DFT results

With SevenNet-0+D3(BJ) (machine-learned potential), we obtain for C8H18N2S4 in C2/m (remark: doubtful: it relaxed to a cell whose proportions differ from the given one's by over 8%) an enthalpy of formation of -0.22 eV atom⁻¹.